Simulation summary

[PBE+D3(BJ)] tetragonal Bi₂Te (space group P4/nmm): density of states within about 0.2 eV of the Fermi level = 0.599 states/eV per atom
[r2SCAN meta-GGA] Co3PtGeSi3 (space group R3): density of states within about 0.2 eV of the Fermi level = 0.442 states/eV per atom
[DFT (PBEsol)] cubic Ru₃SnC (space group Pm3̄m): density of states within about 0.2 eV of the Fermi level = 0.327 states/eV per atom
[AM05] hexagonal Ta₃C₂ (space group P6₃/mmc) (remark: doubtful: the k-mesh, or the interpolation on it, may be too coarse): density of states within about 0.2 eV of the Fermi level = 0.569 states/eV per atom